formula & case & method & remark & result \\
\hline
(2×1)-reconstructed Ge(100) surface with each dimer atom capped by a single H & etch step (*Ge)2GeCl2 → the surface without it + GeCl2(g) (GeCl2 leaving; once the site has reacted with 1 HCl), 1.28 nm² surface cell & r2SCAN+rVV10 & this method missed its lab check on barriers; the saddle may be that of another motion & Ea 2.11 eV; energy barrier for the back reaction from the adsorbed product complex 0.11 eV; overall barrier height (greatest energy of any state above any preceding one, desorption steps included) 2.62 eV \\
α-cristobalite SiO2(101) surface with 4.9 single silanols/nm² & etch step (*NH)SiF(CH3)2 + HF(g) + H2O(g) → *NH2 + H2O(g) + SiF2(CH3)2(g) (HF breaking the last Si-N back bond, with H2O as the proton's relay), 1.63 nm² surface cell & r2SCAN+rVV10 & this method missed its lab check on barriers; a higher saddle may lie on the way & reaction barrier measured from the adsorbed initial state 0.70 eV; ΔETS vs. isolated reactants -0.70 eV; energy barrier for the back reaction from the adsorbed product complex 0.85 eV; overall barrier height (greatest energy of any state above any preceding one, desorption steps included) 0.96 eV \\